Calculated properties

1. amorphous InGaZnO4 of low density (5.24 g/cm³), H atom (of a hydroxyl; nearest O at 0.968 and 2.02 Å; its O has Ga at 1.87 Å (which has 4 O), Zn at 2.01 Å (5 O)) at interstitial H (charge -1; as a hydroxyl; nearest metals Ga at 2.4 Å, Zn at 2.5 Å, Ga at 2.6 Å, Zn at 2.6 Å and Zn at 3.0 Å): HSE06 on r²SCAN geometries (remark: such values missed their lab check, which had only other elements; a learned potential made the glass; metals trap two of the electrons, and in HSE06 such forms are almost never as stable as charge +1; includes a lasting rearrangement of the glass) ²H quadrupole coupling constant C_Q 0.282 MHz, asymmetry parameter η of the electric field gradient tensor 0.06